First-principles data

| Crystal | System | Theory | Computed band-gap energy (at the transition state) [eV] |
|---|---|---|---|
| Mg-doped wurtzite ZnO with Mg on 16.7% of cation sites | film orientation (0001), -1% biaxial strain, single quasi-random Zn40Mg8O48 supercell, lowest unconstrained path located for switching 48 formula units | HSE06 on r²SCAN+rVV10 geometries | 2.94 |